Task: estimate the PBEsol result for the Sb_{Sn} defect (12-fold site) in Mn3Sn2Se2 in R-3m, no. 166 (sublattice concentration 1/8).
Answer: mean density of states in a window of roughly ±0.4 eV centred on E_F 0.584 states/eV per atom, spin polarization near the Fermi level -13.68 %, total magnetization of the cell 21.44 Bohr magnetons and maximum local spin moment 1.905 Bohr magnetons

Q: What does PBEsol give for Zn3V2O8 in R-3m, no. 166?
A: The elastic Debye temperature θ_D is 475.2 K.

Task: estimate the HSE06+D3(BJ) result for BiSb3S2Se4 in Pm, no. 6.
Answer: enthalpy of mixing ΔH_mix from the R-3m end members Bi2SSe2 and Sb2SSe2 -0.023 meV/atom

Q: What does PBEsol give for the (100) surface of Pd8SbP2 in C2/m (10.6 Å film) (remark: doubtful: this method may have relaxed the cell to another structure than the given one)?
A: The mean density of states in a window of roughly ±0.2 eV centred on E_F is 0.452 states/eV per atom.

Task: estimate the HSE06+D3(BJ) result for a two-dimensional structure of Te2SeO7 in Pmn21, no. 31 (N = 2 layers).
Answer: CBM effective mass 1.20 m_0

Task: estimate the MS-PBEl result for the (100) face of anti-Ruddlesden-Popper Na4OI2 (t_film = 6.9 Å).
Answer: ionization potential (IP) 4.26 eV

Task: estimate the HSE06 result for Sc4Sb3S in Cmmm, no. 65.
Answer: elastic Debye temperature θ_D 351.4 K

Task: estimate the PBEsol result for BeCdHg2Te4 in I-4, no. 82.
Answer: bulk modulus B_0 46 GPa

Task: estimate the PET-OMat-S (machine-learned potential) result for the (100) face of Ca3Ag2Zn in Cmmm, no. 65 (t_film = 5.1 Å).
Answer: E_surf 0.47 J m-2

Task: estimate the r2SCAN result for the neutral V_{Mg} defect in MgSc2Hf in R-3m, no. 166 (36-atom cell, chemical potentials of the pure elements).
Answer: defect formation enthalpy ΔH_f 1.67 eV

Q: What does WC give for Rh substituting for Ga (site 2 of 2) in CaGa4O7 in C2/c (1 in 8) (remark: doubtful: it includes the strain energy of another functional's geometry)?
A: The substitution energy E_sub is 5.29 eV.

Task: estimate the TASK result for a (0001)-oriented film of LaBr3 (thickness ≈ 11 Å, Cl substituted for the outermost Br).
Answer: CBM depth below vacuum 2.62 eV

Q: What does r2SCAN give for the (100) face of CuAl11 in C2/m, no. 12 (t_film = 7.2 Å)?
A: The WF is 3.89 eV.

Task: estimate the HSE06 result for the (010) face of SrMg5In2 in Immm, no. 71 (t_film = 8.7 Å).
Answer: calculated electronic band gap 0.00 eV

Q: What does PBE0 give for the neutral V_{Se} defect (4-fold site) in SnZnSe2 in Pmmn, no. 59 (supercell of 32 atoms)?
A: The calculated max. energy gap near E_F is 0.921 eV and the calculated energy of the lowest unoccupied state relative to the highest occupied state is 0.921 eV.

Q: What does r2SCAN give for the neutral H_{i} defect in RhCo3 in P63/mmc, no. 194 (supercell of 24 atoms)?
A: The maximum host-atom displacement Δr_max is 0.043 Å.

Q: What does r2SCAN give for the Nb_{Si} defect in CsCl-type RuSi (sublattice concentration 1/16)?
A: The mean density of states in a window of roughly ±0.4 eV centred on E_F is 0.220 states/eV per atom.

Task: estimate the PBEsol result for the neutral V_{Co} defect (site 4 of 4) in Mn4Co8GaSi3 in R-3m, no. 166 (48-atom cell, chemical potentials of the pure elements).
Answer: defect formation enthalpy ΔH_f 1.11 eV

Q: What does HSE06 give for the (0001) face of Fe3As in P63/mmc, no. 194 (t_film = 6.3 Å)?
A: The calculated electronic band gap is 0.00 eV.

Task: estimate the PBEsol result for CdSiP2 chalcopyrite.
Answer: lattice parameter a 5.648 Å and lattice constant c 10.49 Å
Experimentally, it has a = 5.678, c = 10.431 Å (chalcopyrite, 298 K).

Q: What does PBEsol give for the neutral V_{O} defect (site 10 of 12) in W2CrTeO12 in P1, no. 1 (32-atom cell, chemical potentials of the pure elements)?
A: The defect formation enthalpy ΔH_f is 1.74 eV.

Task: estimate the HISS result for the Cu_{Pd} defect in LaPdAl11 in C2/m, no. 12 (sublattice concentration 1/4).
Answer: mean density of states in a window of roughly ±0.4 eV centred on E_F 0.363 states/eV per atom

Q: What does PBEsol give for the neutral V_{Ag} defect in AgAu3Sn in C2/c, no. 15 (supercell of 30 atoms)?
A: The mean outward displacement of first-shell atoms from the defect site is -0.048 Å and the maximum host-atom displacement Δr_max is 0.141 Å.

Q: What does HSE06 give for the (101) surface of TaCu5 in P4/mmm (10.5 Å film)?
A: The WF is 4.36 eV.